tetragonal Ag2PbSnTe4 (I-4) (ε_biax = +1.6% in the (001) plane, all other strains zero) was studied in PBEsol, where its calculated E_gap equals 0.00 eV.
Within MACE-MPA-0 (machine-learned potential), rhombohedral ordered Ta0.5Nb0.5Co2 (R-3m) is found to have a Voigt–Reuss–Hill shear modulus of 75.85 GPa, a Hill Young's modulus EH of 205.8 GPa, an elastic tensor component C11 of 343.7 GPa, an elastic tensor component C12 of 188.9 GPa, an elastic tensor component C13 of 183.2 GPa and an elastic tensor component C33 of 350.9 GPa.
Within PBE0, orthorhombic ordered In0.5Al0.5P0.5As0.5 (Pmm2) is found to have a calculated E_gap of 2.52 eV.
tetragonal As2Ga3N (I-4m2) was studied in PBE+D3(BJ), where its volume equals 18.8 Å³/atom.
orthorhombic Al2As3Ga (Imm2) was studied in PET-OMAD-S+D3(BJ) (machine-learned potential), where its volume equals 22.2 Å³/atom.
trigonal N2TaW (P3m1) was studied in PBE (remark: doubtful: it includes the strain energy of another functional's geometry), where its heat of formation equals -0.34 eV atom⁻¹.
Within r²SCAN, cubic PtSiZr (F-43m) (keeping the TiPtSi lattice) is found to have a calculated E_gap of 1.78 eV.
Within r²SCAN, Pt3Sn7 (Im-3m) is found to have a volume of 22.8 Å³/atom.
Within PBE+D3, orthorhombic AsGa3PSb (Imm2) (remark: doubtful: it includes the strain energy of another functional's geometry) is found to have a heat of formation of -0.27 eV atom⁻¹.
cubic ordered Zr0.25Ti0.75N (Pm-3m) (uniaxial strain ∥ [001]: +2%) was studied in PBEsol, where its density ρ equals 5.935 g/cm^3, its ⟨dNN⟩ equals 2.150 Å, its shortest center-to-vertex distance in the Ti coordination polyhedron equals 2.150 Å, its longest Ti–neighbour distance in the first coordination sphere equals 2.201 Å and its average Poisson strain equals -0.391 %.
hexagonal As2In2Sr (P6_3/mmc) was studied in r²SCAN, where its volume equals 28.6 Å³/atom.
Within MACE-MPA-0+D3(BJ) (machine-learned potential), monoclinic ordered WS1.5Se0.5 (Cm) (uniaxial strain ∥ [010]: -0.5%) is found to have a volume of 18.3 Å³/atom.